Simulation summary

Pb(SeH)I (space group P63mc)
functional: r2SCAN+rVV10
energy of formation: -0.39 eV/atom

W5Al (space group #65)
functional: revTPSS
energy of formation: 0.06 eV/atom

Bi8Te3 (space group #166)
functional: HSE06+D3
energy of formation: -0.12 eV/atom

BaCo3(P2O7)2 (space group #14)
functional: r2SCAN+U
energy of formation: -2.40 eV/atom

CaPd2Si (space group #62)
functional: r2SCAN
energy of formation: -0.85 eV/atom

NaMnGe2O6 (space group #15)
functional: r2SCAN
energy of formation: -1.94 eV/atom

Sc2UO6 (space group #136)
functional: r2SCAN
energy of formation: -3.62 eV/atom

MgCu2-type LuAl2
functional: r2SCAN
energy of formation: -0.54 eV/atom

Hf2CdC (space group P63/mmc)
functional: r2SCAN
energy of formation: -0.63 eV/atom

SrPtIn (space group #62)
functional: r2SCAN
energy of formation: -0.89 eV/atom

zircon-type ScVO4 (space group I41/amd)
functional: HSE06
energy of formation: -3.00 eV/atom

TiMoN2 (space group #59)
functional: r2SCAN
energy of formation: -1.19 eV/atom

Th6IrSn2 (space group P-62m)
functional: r2SCAN
energy of formation: -0.58 eV/atom

K2PdAs2 (space group #63)
functional: r2SCAN+rVV10
energy of formation: -0.61 eV/atom

Na3Bi2(BO3)3 (space group #14)
functional: r2SCANh
energy of formation: -2.06 eV/atom

GdWO4Br (space group #2)
functional: r2SCAN+U
energy of formation: -2.66 eV/atom

MgTiPt2 (space group #225)
functional: r2SCAN
energy of formation: -0.92 eV/atom

Zr(SO4)2 (space group Pnma)
functional: r2SCAN
energy of formation: -2.04 eV/atom
expt.: formation enthalpy = -2.089 eV/atom (298 K)

SrLaMgNbO6 (space group #7)
functional: r2SCAN
energy of formation: -3.33 eV/atom

GaSI (space group #29)
functional: r2SCAN+rVV10
energy of formation: -0.71 eV/atom

AcGe3 (space group #194)
functional: r2SCAN
energy of formation: -0.45 eV/atom

LiRu2Si (space group Fm-3m)
functional: r2SCAN
energy of formation: -0.34 eV/atom

Sc3ZrN3 (space group C2/m)
functional: r2SCAN
energy of formation: -1.84 eV/atom

CaSb3O6 (space group #148)
functional: r2SCAN+rVV10
energy of formation: -1.70 eV/atom